DFT results

When the (100) surface of WGeSi (space group Cmcm) (9.3 Å film) is calculated with r²SCAN+rVV10 (remark: doubtful: it includes the strain energy of another functional's geometry), the surface energy σ is 2.3 J/m2. We ran PBEsol on a (001)-oriented cubic vanadium(IV) carbide surface (10.3 Å slab) and found that its surface energy σ is 1.5 J/m2. In experiments on VC (Fm-3m), the mean surface energy is 1.35 J/m². When a (110)-oriented D03 triiron aluminide surface (6.0 Å slab) is calculated with MACE-MPA-0 (machine-learned potential), the surface energy σ is 2.1 J/m2. When a (101)-oriented Ta<sub>2</sub>Be surface (space group #140) (9.4 Å slab) is calculated with PET-OMAD-S (machine-learned potential), the surface energy σ is 3.0 J/m2. We ran MEAM (force field) on a (10-10)-oriented Cu<sub>5</sub>Pt surface (space group #164) (9.0 Å slab) and found that its surface energy σ is 1.4 J/m2. When a (111)-oriented platinum disulphide surface (space group #205) (10.1 Å slab) is calculated with LDA (remark: doubtful: it includes the strain energy of another functional's geometry), the surface energy σ is 0.6 J/m2. When the (010) surface of α-TiO (space group C2/m) (8.2 Å film) is calculated with LDA, the surface energy σ is 1.6 J/m2. We ran optB88-vdW on the (010) surface of VWSi4 (space group Cmmm) (11.7 Å film) (remark: doubtful: it includes the strain energy of another functional's geometry) and found that its surface energy σ is 2.3 J/m2. We ran PBEsol on a (110)-oriented AlNiReLu surface (space group #216) (4.4 Å slab) and found that its surface energy σ is 1.3 J/m2. We ran PBE on a (100)-oriented MnP-type nickel monosilicide surface (5.1 Å slab) (remark: doubtful: it includes the strain energy of another functional's geometry) and found that its surface energy σ is 2.1 J/m2. We ran PBE on the (11-20) surface of TiHfCN (space group R3m) (7.8 Å film) (remark: doubtful: it includes the strain energy of another functional's geometry) and found that its surface energy σ is 3.1 J/m2. We ran PBE+D3 on a (001)-oriented FeB-type lanthanum monosilicide surface (8.9 Å slab) and found that its surface energy σ is 1.4 J/m2. When the (001) surface of rammelsbergite (NiAs2) (space group Pnnm) (8.9 Å film) is calculated with WC (remark: doubtful: it includes the strain energy of another functional's geometry), the surface energy σ is 1.2 J/m2. We ran SevenNet-l3i5 (machine-learned potential) on the (11-20) surface of HfSiC2 (space group R3m) (8.2 Å film) (remark: doubtful: the cell, or its vacuum, may be too small for this result) and found that its surface energy σ is 1.1 J/m2. When the (100) surface of Ag2NiSn (space group P4/nmm) (4.2 Å film) is calculated with r²SCAN (remark: doubtful: it includes the strain energy of another functional's geometry), the surface energy σ is 1.0 J/m2. When a (11-20)-oriented HCdOCl surface (space group #186) (3.7 Å slab) is calculated with r²SCAN, the surface energy σ is 0.4 J/m2. When the (100) surface of BaNi2P2 (space group I4/mmm) (4.0 Å film) is calculated with LDA (remark: doubtful: it includes the strain energy of another functional's geometry), the surface energy σ is 1.0 J/m2. When a (110)-oriented InSc<sub>2</sub>N<sub>3</sub> surface (space group #139) (6.7 Å slab) is calculated with r²SCAN (remark: doubtful: it includes the strain energy of another functional's geometry), the surface energy σ is 1.1 J/m2. We ran PBE on a (100)-oriented Ni<sub>5</sub>Pd surface (space group #12) (18.6 Å slab) and found that its surface energy σ is 2.0 J/m2. When a (001)-oriented α-cristobalite silicon(IV) oxide surface (space group #96) (7.0 Å slab) is calculated with Vashishta (force field), the surface energy σ is 0.3 J/m2. Measurements on SiO2 (phase not stated) find a mean surface energy of 0.287 J/m². When a (110)-oriented zinc blende cadmium(II) telluride surface (space group #216) (4.6 Å slab) is calculated with vdW-DF (remark: doubtful: it includes the strain energy of another functional's geometry), the surface energy σ is 0.2 J/m2. We ran PBEsol on a (001)-oriented lithium metagallate surface (space group #141) (10.7 Å slab) and found that its surface energy σ is 1.1 J/m2. When a (111)-oriented FeCo<sub>3</sub> surface (space group #221) (6.0 Å slab) is calculated with EAM (force field), the surface energy σ is 1.8 J/m2. We ran Stillinger-Weber (force field) on the (010) surface of Cd2ZnS2Se (space group Imm2) (6.1 Å film) and found that its surface energy σ is 0.9 J/m2. We ran r²SCAN on a (001)-oriented rock salt lead monoselenide surface (space group #225) (18.5 Å slab) and found that its surface energy σ is 0.2 J/m2. We ran PET-OMAD-S (machine-learned potential) on a (11-20)-oriented WZ indium monoarsenide surface (4.3 Å slab) and found that its surface energy σ is 0.4 J/m2. In the lab, InAs (F-43m) shows a surface energy of 0.43 J/m² (single crystal, (110) face, indentation). We ran LDA on the (100) surface of Ga3As2P (space group I-4m2) (4.0 Å film) (remark: doubtful: it includes the strain energy of another functional's geometry) and found that its surface energy σ is 0.7 J/m2. When the (010) surface of Pt6STe5 (space group Cm) (17.5 Å film) is calculated with PBE (remark: doubtful: it includes the strain energy of another functional's geometry), the surface energy σ is 0.9 J/m2. We ran RPBE on the (11-20) surface of HgZnSe2 (space group P3m1) (6.2 Å film) (remark: doubtful: it includes the strain energy of another functional's geometry) and found that its surface energy σ is 0.1 J/m2. When a (100)-oriented ordered PdGe<sub>0.5</sub>Si<sub>0.5</sub> surface (space group #31) (7.0 Å slab) is calculated with PBE, the surface energy σ is 1.2 J/m2. We ran PET-OMat-S (machine-learned potential) on a (11-20)-oriented Au<sub>2</sub>Ba surface (space group #191) (9.6 Å slab) and found that its surface energy σ is 0.5 J/m2. When a (11-20)-oriented AlInAsSb surface (space group #160) (8.7 Å slab) is calculated with PW91 (remark: doubtful: it includes the strain energy of another functional's geometry), the surface energy σ is 0.4 J/m2.